Q: What does DFT (PBEsol) give for BaCaBi2O4I2 [Amm2]?
A: The lowest zone-center optical phonon frequency (negative if imaginary) is 44.42 cm^-1, the direction-averaged optical dielectric constant is 5.181 and the zero-frequency electronic refractive index (directional average) is 2.276.

Q: What does MACE-MPA-0 (machine-learned potential) give for Hf2CoPtGe2 [P3m1]?
A: The lowest zone-center optical phonon frequency (negative if imaginary) is 84.63 cm^-1.

Q: What does GFN1-xTB (tight binding) give for In2Al2NP3 [Pmm2] (-1.5% uniaxial strain along [010])?
A: The lowest zone-center optical phonon frequency (negative if imaginary) is 53.64 cm^-1.

Q: What does HSE06+D3 give for InCl2Br [C2/m]?
A: The lowest zone-center optical phonon frequency (negative if imaginary) is 54.69 cm^-1.

Q: What does MACE-MPA-0 (machine-learned potential) give for KBaRu2O6 [Pmmm]?
A: The lowest zone-center optical phonon frequency (negative if imaginary) is 111.2 cm^-1.

Task: estimate the WC result for Cs2CdSnCl6 [Fm-3m].
Answer: lowest zone-center optical phonon frequency (negative if imaginary) -31.16 cm^-1

Q: What does DFT (PBEsol) give for La2CdSi2 [Immm]?
A: The lowest zone-center optical phonon frequency (negative if imaginary) is 79.74 cm^-1, the electron-phonon coupling parameter is 0.995 and the electron MFP at room temperature is 2.229 nm.

Q: What does HISS give for Ni2TaPO7 [Cm] (remark: not the ground state)?
A: The lowest zone-center optical phonon frequency (negative if imaginary) is 85.79 cm^-1.